DFT results

Q: What does HSE06@PBE give for rhombohedral ordered Sn<sub>0.25</sub>Si<sub>0.75</sub> (R3m)?
A: The theoretical direct band gap is 0.815 eV.

Task: estimate the PBEsol result for rhombohedral ordered Cd<sub>0.4</sub>Zn<sub>0.6</sub>S (R3m).
Answer: cell parameter a 3.906 Å, lattice parameter c 48.51 Å, ρ<sub>calc</sub> 4.517 g/cm3, ⟨d<sub>NN</sub>⟩ 2.358 Å, distance from sulfur to the closest atom in its first coordination shell 2.309 Å and maximum first-shell bond length around sulfur 2.511 Å

Q: What does r²SCAN give for monoclinic Mo<sub>7</sub>Ta (P2/m)?
A: The theoretical band gap is 0.00 eV.

Task: estimate the MACE-MPA-0 (machine-learned potential) result for cubic ordered ZnSe<sub>0.75</sub>S<sub>0.25</sub> (Pm-3m).
Answer: bulk modulus B<sub>0</sub> 73 GPa